DFT results

- Heusler HfPd₂Al(110) slab (#225), 6.7 Å thick layer: DFT (r2SCAN) vacuum work function 4.0 eV
- W₃Ta₂MoAl₂ (#6): PET-OMAD-S (machine-learned potential) E_form -0.1 eV atom⁻¹